Relaxed structures from a DFT study of EtSH adsorbed on Ge(111), with one Cl on each top Ge atom

They can include metastable forms and reference structures, such as a clean host or a free molecule. Learned potentials proposed many of the starting structures, and made any amorphous part.

A slab (C2Cl9Ge54H15S), relaxed in r2SCAN+rVV10 with the first 27 atoms held:
81
Lattice="11.9997 0 0 -5.9999 10.3921 0 0 0 32" pbc="T T F"
H 0 0 5
H 4 0 5
H 8 0 5
H -2 3.464 5
H 2 3.464 5
H 6 3.464 5
H -4 6.928 5
H 0 6.928 5
H 4 6.928 5
Ge 0 0 6.541
Ge 4 0 6.541
Ge 8 0 6.541
Ge -2 3.464 6.541
Ge 2 3.464 6.541
Ge 6 3.464 6.541
Ge -4 6.928 6.541
Ge 0 6.928 6.541
Ge 4 6.928 6.541
Ge 0 2.309 7.357
Ge 4 2.309 7.357
Ge 8 2.309 7.357
Ge -2 5.773 7.357
Ge 2 5.773 7.357
Ge 6 5.773 7.357
Ge -4 9.237 7.357
Ge 0 9.237 7.357
Ge 4 9.237 7.357
Ge 0.003 2.307 9.793
Ge 4.003 2.306 9.793
Ge 8.004 2.306 9.793
Ge -1.997 5.772 9.792
Ge 2.003 5.77 9.793
Ge 6.003 5.771 9.793
Ge -3.996 9.234 9.794
Ge 0.003 9.233 9.794
Ge 4.003 9.234 9.794
Ge 6.005 1.15 10.612
Ge 2.004 1.15 10.614
Ge 10.005 1.151 10.615
Ge 0.003 4.616 10.612
Ge 4.004 4.615 10.613
Ge 8.006 4.616 10.611
Ge -1.995 8.079 10.619
Ge 2.005 8.078 10.615
Ge 6.005 8.079 10.614
Ge 2.005 1.147 13.061
Ge 6.007 1.145 13.059
Ge 10.007 1.149 13.063
Ge 0.008 4.61 13.058
Ge 4.002 4.607 13.061
Ge 8.01 4.613 13.058
Ge -1.992 8.076 13.071
Ge 2.005 8.076 13.065
Ge 6.006 8.076 13.063
Ge -1.991 3.458 13.841
Ge 2.004 3.453 13.843
Ge 6.01 3.456 13.826
Ge -3.993 6.919 13.843
Ge 0.01 6.916 13.845
Ge 4.008 6.917 13.836
Ge -5.992 10.384 13.841
Ge -1.993 10.387 13.842
Ge 2.008 10.385 13.841
Cl 4.011 0.014 15.998
Cl -1.987 3.459 15.994
Cl 1.98 3.491 15.997
Cl 6.025 3.46 15.983
Cl 0.022 6.913 16
Cl 4.026 6.923 15.997
Cl 8.005 6.912 15.999
Cl -5.984 10.387 15.995
Cl 2.009 10.385 15.996
H 4.059 3.168 18.126
H 2.696 5.462 18.168
H 5.334 5.329 18.399
C 4.055 3.719 19.067
H 6.193 3.986 19.157
S 2.485 4.634 19.205
C 5.286 4.595 19.205
H 4.003 2.985 19.873
H 5.28 5.133 20.153

A slab (C2Cl9Ge54H15S), relaxed in r2SCAN+rVV10 with the first 27 atoms held:
81
Lattice="11.9997 0 0 -5.9999 10.3921 0 0 0 32" pbc="T T F"
H 0 0 5
H 4 0 5
H 8 0 5
H -2 3.464 5
H 2 3.464 5
H 6 3.464 5
H -4 6.928 5
H 0 6.928 5
H 4 6.928 5
Ge 0 0 6.541
Ge 4 0 6.541
Ge 8 0 6.541
Ge -2 3.464 6.541
Ge 2 3.464 6.541
Ge 6 3.464 6.541
Ge -4 6.928 6.541
Ge 0 6.928 6.541
Ge 4 6.928 6.541
Ge 0 2.309 7.357
Ge 4 2.309 7.357
Ge 8 2.309 7.357
Ge -2 5.773 7.357
Ge 2 5.773 7.357
Ge 6 5.773 7.357
Ge -4 9.237 7.357
Ge 0 9.237 7.357
Ge 4 9.237 7.357
Ge 0.005 2.307 9.792
Ge 4.002 2.306 9.793
Ge 8.003 2.308 9.793
Ge -1.997 5.771 9.793
Ge 2.003 5.772 9.793
Ge 6.003 5.771 9.793
Ge -3.997 9.236 9.793
Ge 0.003 9.236 9.793
Ge 4.003 9.236 9.793
Ge 2.004 1.151 10.619
Ge 6.004 1.152 10.613
Ge 10.007 1.153 10.61
Ge 0.005 4.615 10.612
Ge 4.004 4.614 10.611
Ge 8.004 4.616 10.614
Ge -1.995 8.08 10.614
Ge 2.005 8.08 10.613
Ge 6.005 8.08 10.613
Ge 2.003 1.151 13.07
Ge 6.004 1.153 13.061
Ge 10.002 1.152 13.055
Ge 0.004 4.613 13.06
Ge 4.005 4.613 13.059
Ge 8.006 4.615 13.063
Ge -1.996 8.08 13.062
Ge 2.004 8.086 13.061
Ge 6.007 8.081 13.061
Ge 8.006 0.002 13.84
Ge -1.993 3.458 13.84
Ge 2.006 3.461 13.842
Ge 6.007 3.46 13.84
Ge -3.994 6.923 13.84
Ge 0.007 6.923 13.831
Ge 4.006 6.923 13.826
Ge -1.992 10.388 13.842
Ge 6 10.388 13.843
Cl 8.074 0.008 15.993
Cl -1.985 3.453 15.993
Cl 2.012 3.466 15.997
Cl 6.012 3.452 15.994
Cl -3.989 6.923 15.995
Cl 0.022 6.914 15.99
Cl 4.026 6.898 15.987
Cl -1.971 10.379 15.997
Cl 5.997 10.378 15.999
H 1.049 8.661 18.136
H 3.692 8.809 18.05
H 2.33 6.501 18.371
C 1.566 8.403 19.061
S 3.123 9.348 19.142
H 0.772 6.403 19.195
C 1.745 6.903 19.199
H 0.974 8.805 19.885
H 2.257 6.655 20.129

A slab (C2Cl9Ge54H15S), relaxed in r2SCAN+rVV10 with the first 27 atoms held:
81
Lattice="11.9997 0 0 -5.9999 10.3921 0 0 0 32" pbc="T T F"
H 0 0 5
H 4 0 5
H 8 0 5
H -2 3.464 5
H 2 3.464 5
H 6 3.464 5
H -4 6.928 5
H 0 6.928 5
H 4 6.928 5
Ge 0 0 6.541
Ge 4 0 6.541
Ge 8 0 6.541
Ge -2 3.464 6.541
Ge 2 3.464 6.541
Ge 6 3.464 6.541
Ge -4 6.928 6.541
Ge 0 6.928 6.541
Ge 4 6.928 6.541
Ge 0 2.309 7.357
Ge 4 2.309 7.357
Ge 8 2.309 7.357
Ge -2 5.773 7.357
Ge 2 5.773 7.357
Ge 6 5.773 7.357
Ge -4 9.237 7.357
Ge 0 9.237 7.357
Ge 4 9.237 7.357
Ge 0.003 2.307 9.793
Ge 4.003 2.307 9.793
Ge 8.004 2.307 9.794
Ge -1.998 5.772 9.793
Ge 2.003 5.772 9.793
Ge 6.004 5.77 9.792
Ge -3.998 9.236 9.793
Ge 0.003 9.236 9.794
Ge 4.003 9.236 9.793
Ge 2.005 1.152 10.614
Ge 6.005 1.152 10.614
Ge 10.005 1.151 10.616
Ge 0.004 4.617 10.611
Ge 4.005 4.616 10.612
Ge 8.005 4.615 10.617
Ge -1.996 8.081 10.614
Ge 2.005 8.081 10.615
Ge 6.005 8.078 10.611
Ge 2 1.151 13.062
Ge 6.006 1.152 13.064
Ge 10.007 1.151 13.064
Ge 0.004 4.618 13.059
Ge 4.008 4.62 13.06
Ge 8.006 4.618 13.067
Ge -1.996 8.079 13.064
Ge 2.007 8.081 13.064
Ge 6.005 8.086 13.056
Ge -1.992 3.459 13.84
Ge 2.008 3.463 13.827
Ge 6.006 3.461 13.84
Ge -3.997 6.928 13.842
Ge 0.007 6.926 13.84
Ge 4.01 6.928 13.841
Ge -5.994 10.388 13.85
Ge -1.995 10.39 13.836
Ge 2.008 10.389 13.842
Cl -1.971 3.448 15.997
Cl 2.003 3.469 15.986
Cl 6.007 3.456 15.996
Cl -3.991 6.923 15.998
Cl 0.01 6.92 15.996
Cl 4.018 6.924 15.994
Cl -5.948 10.316 16.003
Cl -1.98 10.382 15.997
Cl 2.021 10.387 15.997
H 2.068 1.231 17.826
H -0.217 2.03 18.39
H -3.9 9.218 18.627
C 1.718 1.185 18.856
H 0.979 3.204 18.952
C 0.604 2.189 19.091
S -4.926 9.896 19.17
H 2.561 1.371 19.522
H 0.209 2.113 20.105

A slab (C2Cl9Ge54H15S), relaxed in r2SCAN+rVV10 with the first 27 atoms held:
81
Lattice="11.9997 0 0 -5.9999 10.3921 0 0 0 32" pbc="T T F"
H 0 0 5
H 4 0 5
H 8 0 5
H -2 3.464 5
H 2 3.464 5
H 6 3.464 5
H -4 6.928 5
H 0 6.928 5
H 4 6.928 5
Ge 0 0 6.541
Ge 4 0 6.541
Ge 8 0 6.541
Ge -2 3.464 6.541
Ge 2 3.464 6.541
Ge 6 3.464 6.541
Ge -4 6.928 6.541
Ge 0 6.928 6.541
Ge 4 6.928 6.541
Ge 0 2.309 7.357
Ge 4 2.309 7.357
Ge 8 2.309 7.357
Ge -2 5.773 7.357
Ge 2 5.773 7.357
Ge 6 5.773 7.357
Ge -4 9.237 7.357
Ge 0 9.237 7.357
Ge 4 9.237 7.357
Ge 0.002 2.308 9.793
Ge 4.001 2.307 9.793
Ge 8.003 2.309 9.792
Ge -1.997 5.772 9.794
Ge 2.003 5.772 9.794
Ge 6.002 5.77 9.792
Ge -3.998 9.236 9.793
Ge 0.003 9.236 9.794
Ge 4.003 9.236 9.793
Ge 2.003 1.152 10.614
Ge 6.005 1.154 10.612
Ge 10.003 1.153 10.612
Ge 0.005 4.616 10.615
Ge 4.004 4.616 10.615
Ge 8.004 4.617 10.616
Ge -1.996 8.081 10.614
Ge 2.005 8.081 10.616
Ge 6.004 8.077 10.61
Ge 2.001 1.153 13.063
Ge 6.01 1.154 13.06
Ge 10.007 1.153 13.058
Ge 0.006 4.617 13.064
Ge 4.006 4.62 13.065
Ge 8.006 4.619 13.066
Ge -1.994 8.081 13.063
Ge 2.007 8.082 13.065
Ge 6.003 8.089 13.055
Ge 0.003 -0.001 13.845
Ge 4.008 0.001 13.828
Ge -1.992 3.46 13.84
Ge 2.009 3.461 13.84
Ge 6.007 3.462 13.84
Ge -3.998 6.931 13.837
Ge 0.008 6.926 13.841
Ge 4.01 6.928 13.842
Ge 2.01 10.391 13.842
Cl 4.015 0.009 15.987
Cl -1.982 3.448 15.996
Cl 2.011 3.442 15.997
Cl 6.011 3.458 15.996
Cl -3.99 6.928 15.998
Cl 0.009 6.923 15.997
Cl 4.014 6.922 15.998
Cl 5.957 10.31 15.997
Cl 2.011 10.388 15.996
H -3.886 9.291 17.863
H 1.472 1.264 18.302
H 6.122 7.955 18.702
H 3.11 0.967 18.898
C -4.142 9.607 18.874
C 2.058 0.711 19.038
S 6.098 9.213 19.172
H -3.529 9.049 19.582
H 1.76 1.044 20.033
